Simulation summary

Compound; Space group; System; Theory; Volume per atom [Å^3/atom]
Au2Ag3; R-3m; -; r2SCAN+rVV10; 17.0
BiAsSe3; R3m, #160; at 3 GPa; HSE06+D3(BJ); 23.0
SrLa2Al2; Cmmm, #65; -; PET-MAD-S 1.6 (machine-learned potential); 33.3
Ca4Po3Te; Pm-3m, #221; -; revTPSS; 34.2
GaAl4SbAs4; Imm2; at 6 GPa; PET-OMAD-S (machine-learned potential); 22.1
Mg4STe3; Amm2, #38; -; HISS; 30.5
SrCdCu4O6; Pmm2; -; r2SCAN+D3(BJ); 12.3
RhPt5; C2/m, #12; -; PET-OMat-S (machine-learned potential); 15.4